First-principles data

Compound; Symmetry; System; Theory; Remark; Result
α-SnO; P4/nmm; F on O's site next to In on Sn's site, charge 0, atom: F with 3 Sn at 2.32 to 2.36 Å, 1 In at 2.51 Å and 4 O at 2.62 to 2.71 Å, part of the defect; r2SCAN ΔSCF; such values missed their lab check, which had only other elements; "core-level F 1s binding-energy shift (relative to F on O's site at charge +1) -0.38 eV; initial-state part of the F 1s shift (relative to F on O's site at charge +1) -0.38 eV; final-state (screening) part of the F 1s shift (relative to F on O's site at charge +1) 0.00 eV"
V_O with added H near the a-La₂O₃/a-SiO₂ interface; -; 1.6 Å into the a-SiO₂ from interface 1; HSE06; "one site in one model; a metastable level; the passivant doesn't stay bonded at the defect; its depth differs with its charge; this method missed its lab check"; transition level above valence band of amorphous La2O3 (+1/0) 4.45 eV
gas-phase protolysis Ti(N(CH3)2)3Cp + N2H4 → Ti(N(CH3)2)2(NH2NH)Cp + HN(CH3)2; -; -; transition-state theory with Eckart tunneling on PW6B95-D3(BJ)//ωB97X-D3(BJ); the same calculation in ωB97M-V missed its lab check on rates; "log10 of the rate constant in cm³ molecule⁻¹ s⁻¹ (100 °C, high-pressure limit) -26.1; log10 of the rate constant in cm³ molecule⁻¹ s⁻¹ (200 °C, high-pressure limit) -24.1; log10 of the rate constant in cm³ molecule⁻¹ s⁻¹ (300 °C, high-pressure limit) -22.7; log10 of the rate constant in cm³ molecule⁻¹ s⁻¹ (400 °C, high-pressure limit) -21.7"
bare cubic TaN(100), distorted; -; Mo atom (bonded to O and 4 Cl, and to N and Ta of the surface) of intact adsorbed MoOCl4, coverage 0.65 per nm²; RPBE ΔSCF on r2SCAN+rVV10 geometries; "its lab check passed, but had no case like this; the thin slab distorts; the surface is metastable, as it has a lower form; partly dissociated, with a bond stretched by over 18%; the slab is probably too thin, so it may be 0.4 eV off; its calibration, in a metal, may not carry over; at best metastable, as a reacted form is lower; less sure for a transition metal in a compound"; core-level Mo 3d5/2 binding energy (from the Fermi level, calibrated to one measured line) 228.36 eV